Simulation summary

When an N DB (backed by 2 Si) near the Si(001)/nitrided SiO2 interface (1.9 Å into the amorphous SiO2 from interface 2, total charge 0, reaction: N-H → bare N + H in a nearby bond) is calculated with HSE (remark: one path at one site in one model; not checked against measurements), the forward barrier is 3.78 eV, the reverse barrier is 0.81 eV and the reaction energy (final less initial state) is 2.97 eV. We ran HISS on Si dangling bond back-bonded to two N and one O near the Si4O5N2/Si(001) interface (1.9 Å into the amorphous Si4O5N2 from interface 1, total charge 0, reaction: Si• + H2 → Si-H + H) (remark: one path at one site in one model; not checked against measurements) and found that its forward barrier is 0.62 eV, its reverse barrier is 0.25 eV and its reaction energy (final less initial state) is 0.37 eV. When threefold-coordinated Ge atom bonded to two Ge and one O, close to the GeO2/Ge(001) interface (0.9 Å into the Ge from interface 1, total charge 0, reaction: Ge• + H2 → Ge-H + H) is calculated with HSE (remark: one path at one site in one model; the released atom ends up bonded, not free; not checked against measurements), the forward barrier is 1.33 eV. When V_O near the a-Al2O3/bixbyite-In2O3(001) interface (1.2 Å into the amorphous Al2O3 from interface 1, total charge +1, reaction: H in the O vacancy → the vacancy + H on a nearby anion) is calculated with r²SCAN (remark: one path at one site in one model; may include a change elsewhere in the stack; not checked against measurements), the forward barrier is 1.60 eV, the reverse barrier is 0.48 eV and the reaction energy (final less initial state) is 1.12 eV. When regular Si-O bond near the a-SiO2/a-InGaZnO4 interface (0.1 Å into the amorphous InGaZnO4 from interface 2, total charge 0, reaction: Si-O + H2 → Si-H + H-O) is calculated with RPBE (remark: one path at one site in one model; an end point may not be fully relaxed; more than one step, with one saddle converged; the path dips below its start; not checked against measurements), the forward barrier is 1.83 eV. When oxygen vacancy near the a-Al2O3/a-InGaZn4O7 interface (0.2 Å into the amorphous Al2O3 from interface 1, total charge 0, reaction: the O vacancy + H2 → 2 H on its cations) is calculated with RPBE (remark: one path at one site in one model; not checked against measurements), the forward barrier is 0.87 eV, the reverse barrier is 1.12 eV and the reaction energy (final less initial state) is -0.25 eV. When host-network oxygen near the interface of a-InGaZn4O7 covered by a-HfO2 (4.0 Å into the amorphous InGaZn4O7 from interface 1, total charge +1, reaction: O-H → H on another O, sought towards the channel's middle) is calculated with r²SCAN (remark: one path at one site in one model; not checked against measurements), the forward barrier is 0.83 eV, the reverse barrier is 1.16 eV and the reaction energy (final less initial state) is -0.33 eV. When an O vacancy near the interface of SiO2 on Si0.75Ge0.25(001) strained to Si (0.1 Å into the amorphous SiO2 from interface 1, total charge 0, reaction: Si-Si + HF → Si-F + H-Si) is calculated with HISS (remark: one path at one site in one model; not checked against measurements), the forward barrier is 1.84 eV, the reverse barrier is 3.32 eV and the reaction energy (final less initial state) is -1.48 eV. We ran HSE on oxygen vacancy near the a-Al2O3/a-InGa3Zn2O8 interface (1.2 Å into the amorphous Al2O3 from interface 1, total charge 0, reaction: the O vacancy + H2 → 2 H on its cations) (remark: one path at one site in one model; not checked against measurements) and found that its forward barrier is 0.52 eV. When a dangling bond of Si3≡Si• type near the Si(001)/HfO2 interface (0.7 Å into the Si from interface 2, the lower (001) face of Si against HfO2, total charge +1, reaction: Si-H → bare Si + H in a nearby bond) is calculated with HISS (remark: one path at one site in one model; a carrier stays in the bands, so the reacting atoms have another charge; the same calculation in HSE06 missed its lab check), the forward barrier is 2.14 eV. When host-network oxygen near the interface of a-InGa3Zn2O8 covered by a-HfO2 (5.5 Å into the amorphous HfO2 from interface 2, total charge +1, reaction: O-H → H on another O, sought towards the channel's middle) is calculated with r²SCAN (remark: one path at one site in one model; not checked against measurements), the forward barrier is 0.03 eV, the reverse barrier is 0.66 eV and the reaction energy (final less initial state) is -0.63 eV. When a trivalent silicon defect (neighbors: 2 Ge + 1 Si) near the interface of Si-lattice-matched strained Si0.75Ge0.25(001) with a HfO2-on-SiO2 dielectric (0.6 Å into the Si0.75Ge0.25 from interface 4, the lower (001) face of Si0.75Ge0.25 against SiO2, total charge 0, reaction: Si-H + H′2 → Si-H′ + HH′) is calculated with r²SCAN (remark: one path at one site in one model; the same calculation in HSE06 missed its lab check), the forward barrier is 2.74 eV, the reverse barrier is 2.74 eV and the reaction energy (final less initial state) is 0.00 eV. When an N dangling bond (backed by three Ga) near the interface of SiO2 on the polar faces of GaN (0.9 Å into the GaN from interface 2, the N face, (000-1), of GaN against SiO2, total charge 0, reaction: N• + H2 → N-H + H) is calculated with RPBE (remark: one path at one site in one model; a higher saddle may be missing; not checked against measurements), the forward barrier is 1.36 eV and the reverse barrier is 1.57 eV. When an unsaturated As bond with As, Ga and In back-bonds, one each, near the interface of Al2O3 on As-terminated In0.5Ga0.5As(001) (1.4 Å into the In0.5Ga0.5As from interface 2, the lower As-terminated (001) face of In0.5Ga0.5As against Al2O3, total charge +1, reaction: As-H + H in a bond of the channel → bare As + H2) is calculated with HSE (remark: one path at one site in one model; the bonds that change differ from those named; an end point may not be fully relaxed; more than one step, with one saddle converged; the reactants have a lower arrangement; not checked against measurements), the forward barrier is 1.74 eV. We ran r2SCAN+rVV10 on oxygen vacancy near the a-HfO2/a-In2O3 interface (1.0 Å into the amorphous HfO2 from interface 1, total charge 0, reaction: the O vacancy + H2 → 2 H on its cations) (remark: one path at one site in one model; an end point may not be fully relaxed; may include a change elsewhere in the stack; more than one step, with one saddle converged; not checked against measurements) and found that its forward barrier is 0.17 eV. When an N dangling bond (backed by three Ga) near the interface of Si3N4 on the polar faces of GaN (1.0 Å into the GaN from interface 2, the N face, (000-1), of GaN against Si3N4, total charge 0, reaction: among the atoms of N• + H2, a step that breaks N-Si and forms N-H and Si-N) is calculated with LC-ωPBE (remark: one path at one site in one model; a more direct path may be much lower; the dangling bond's spin starts on another atom; not checked against measurements), the forward barrier is 1.08 eV.